DFT results

formula	symmetry	case	theory	remark	result	experimental value
NiAs-type TiSe	P63/mmc	(11-20) surface, 8.4 Å film	hybrid DFT (HSE06)	-	calculated band gap 0.00 eV	-
Rb2AgAsS4	P-1	neutral Rb vacancy (8-fold site), 32-atom cell, from the pure elements	r²SCAN-L	doubtful: it includes the strain energy of another functional's geometry	formation enthalpy 3.61 eV	-
Ni₃AgSn₂Bi	#8	(010) slab, 4.2 Å film	PET-OMat-S (machine-learned potential)	-	γ_surf 0.79 J/m²	-
ordered In₀.₈₇₅Ga₀.₁₂₅P₀.₃₇₅As₀.₆₂₅	#1	-	r²SCAN+SOC	-	calculated largest eigenvalue gap in the neighborhood of the Fermi level 0.378 eV; calculated energy gap between occupied and unoccupied states 0.378 eV	-
Rh3CoRu3Ti	Pmm2	-	DFT (PBEsol)	-	formation energy per atom -0.11 eV per atom	-
Ca2IrZn6	P-3m1	(0001) surface, 11.9 Å film	optPBE-vdW	doubtful: it includes the strain energy of another functional's geometry	γ_surf 0.88 J/m²	-
Zr₅In₂Sn	#140	Pb_In defect, 1 in 8	hybrid DFT (HSE06)	-	energy of substitution -0.23 eV	-
CaHgBr2	R-3m	-	DFT (r2SCAN)	-	formation energy per atom -1.74 eV per atom	-
Ba₂Mg₂BiSbH₂	#11	-	PET-OMAD-S (machine-learned potential)	-	formation energy per atom -0.70 eV per atom	-
NiBiF₅	#15	Si_Bi defect, 1 in 4	hybrid DFT (HSE06)	not the ground state	calculated largest eigenvalue gap in the neighborhood of the Fermi level 3.169 eV; calculated energy gap between occupied and unoccupied states 0.227 eV; total spin magnetic moment of the cell 7 μ_B; maximum spin magnetic moment on a single atom 1.792 μ_B	-
BaSnO₃ (barium metastannate)	#148	(112̄0) slab, 11.4 Å film	r²SCAN+D3(BJ)	-	CBM depth below vacuum 2.67 eV	BaSnO3 (Pm-3m): electron affinity = 3.91 eV
Y₂AgZn₄Al₃	#115	neutral V_Zn defect (site 2 of 3), 30-atom cell	DFT (PBEsol)	-	near-Fermi-level density of states (DOS, window half-width ≈ 0.4 eV) 0.462 states/eV per atom	-
Mg3Sc3CuGe2	P31m	Pb substituting for Ge, 1 in 6	DFT (r2SCAN)	-	energy of substitution 1.03 eV	-
CsUAuTe₃	#63	(110) slab, 4.2 Å film	hybrid DFT (HSE06)	doubtful: this k-mesh is coarse for a metal	CBM depth below vacuum 3.04 eV	-
AgCuAl2Se4	I-42m	(100) surface, 11.2 Å film	r²SCAN+D3(BJ)	-	calculated lowest direct band-gap energy E_dir 0.995 eV	-
CaPtPdIn	#216	-	DFT (PBEsol)	-	elastic stiffness c44 46.64 GPa; isotropic Poisson ratio (VRH) 0.410	-
Ag2Sn	I4/mmm	(100) surface, 9.1 Å film	HISS+SOC	-	near-Fermi-level density of states (DOS, window half-width ≈ 0.2 eV) 0.249 states/eV per atom	-
Ta₄FeCo	#97	(100) slab, 6.0 Å film	vdW-DF2	-	electron work function 4.01 eV	-
GdPd2In	Fm-3m	Ca substituting for Gd, 1 in 8	DFT (PBEsol)	-	near-Fermi-level density of states (DOS, window half-width ≈ 0.4 eV) 0.577 states/eV per atom; spin polarization P close to the Fermi level -3.15 %; total spin magnetic moment of the cell 50.15 μ_B; maximum spin magnetic moment on a single atom 6.998 μ_B	-
Fe₆PtPdNi₂	#99	Cr_Fe defect (site 3 of 6), 8.33% Cr	DFT (r2SCAN)	-	near-Fermi-level density of states (DOS, window half-width ≈ 0.4 eV) 0.663 states/eV per atom; spin polarization P close to the Fermi level -39.95 %; total spin magnetic moment of the cell 41.02 μ_B; maximum spin magnetic moment on a single atom 3.358 μ_B	-
CsMnInCl6	P312	(11-20) surface, 13.1 Å film	hybrid DFT (HSE06)	-	ionization energy 7.58 eV	-
Zr₂N₂O	#12	-	hybrid DFT (HSE06)	-	calculated lowest direct band-gap energy E_dir 3.115 eV	-
Pd₃In	#221	Ge_In defect, 1 in 8	hybrid DFT (HSE06)	-	near-Fermi-level density of states (DOS, window half-width ≈ 0.4 eV) 0.523 states/eV per atom	-
MgTeMoO₆	#18	-	rVV10	-	CBM effective mass 1.68 m_0	-